{"compound": "gas-phase dissociation S(OiPr)2⁻ → S(OiPr) + OiPr⁻", "method": "ωB97M-V//ωB97X-D3(BJ)", "remark": "not checked against measurements", "dissociation energy at 0 K [eV]": 1.12}
{"compound": "gas-phase dissociation WCl5(NHtBu)⁻ → WCl4(NHtBu)⁻ + Cl", "method": "ωB97M-V//ωB97X-D3(BJ)", "remark": "not checked against measurements; far from the other functionals", "dissociation energy at 0 K [eV]": 2.64}
{"compound": "gas-phase dissociation Ta(CH2SiMe3)Cl4⁺ → TaCl4⁺ + CH2SiMe3", "method": "ωB97M-V//ωB97X-D3(BJ)", "remark": "not checked against measurements; the ion is at best metastable", "dissociation energy at 0 K [eV]": 0.68}
{"compound": "gas-phase dissociation MnCp(CO)2(CNMe)⁻ → Mn(CO)2(CNMe)⁻ + Cp", "system": "CNMe: methyl isocyanide", "method": "ωB97M-V//ωB97X-D3(BJ)", "remark": "not checked against measurements; the double hybrid and the other functionals disagree; spin-contaminated; the ion is at best metastable; a dipole-bound anion wouldn't show in this basis", "dissociation energy at 0 K [eV]": 3.15}
{"compound": "the gas-phase dissociation P(SiMe3)Cl2⁺ → PCl2⁺ + SiMe3", "method": "ωB97M-V//ωB97X-D3(BJ)", "remark": "not checked against measurements", "dissociation energy at 0 K [eV]": 3.36}